First-principles data

formula & case & theory & ΔE vs. the undeformed cell [meV/atom] & mean in-plane stress σ$_{∥}$ (positive = tensile) [GPa] \\
\hline
wurtzite boron monophosphide & ε$_{biax}$ = +1% in the (10-10) plane & PBEsol+D3(BJ) & 3.200 & 4.369 \\